diamond cubic silicon [Fd-3m, no. 227], defect pair of a Zn substitutional and the F interstitial, charge +1, C1 symmetry, local vibrational mode: the only one, mainly a stretch of Si-F
functional: HSE06 at r²SCAN's lattice
ω_harm (64-site cell, 1 k-point): 766 1/cm

a-SiO2 surface at a coverage of 4.1 OH/nm², band of the Si-O stretch of OH bonded to Si (mixed with the motion of the slab's own bonds; the lower in wavenumber of 2 such; one mode per cell) at the reacting site after the step O-H* + SiMe3(NMe2) → O-SiMe2(NMe2)* + CH4, 1.5 nm² supercell
functional: PBEsol
remark: such values missed their lab check in r2SCAN+rVV10; one small patch, and a learned potential made the glass; the product may have lower forms
vibrational frequency in the harmonic approximation: 925 1/cm